compound, case, functional, remark, result
interstitial Ag in amorphous Si4O5N2, "charge q = +2, EF − E_VBM = Eg/2, mean of the per-cell minimum-energy sites", r²SCAN+rVV10 on r²SCAN geometries, not checked against measurements; a learned potential made the glass; charge or spin leaves the guest in some cells, solution energy relative to bulk Ag 4.63 eV; formation energy with μ_Ag set to the energy of an isolated Ag atom 1.46 eV
amorphous Ga-Zn oxide (Ga:Zn = 1:1), "Zn atom (bonded to 4 O; 2.22 Å from the defect) at interstitial H (charge -1; as a hydroxyl; nearest metals Zn at 2.2 Å, Zn at 2.5 Å, Ga at 2.7 Å, Ga at 2.8 Å and Ga at 3.0 Å)", r²SCAN, such values missed their lab check; a learned potential made the glass; metals trap two of the electrons, ⁶⁷Zn quadrupolar coupling constant C_Q 25.7 MHz; EFG asymmetry parameter η 0.06